Calculated properties

Crystal  Space group  Functional  Volume [Å³ per atom]
SnOs2MnSc2  P-3m1, No. 164  MACE-MPA-0 (machine-learned potential)  16.7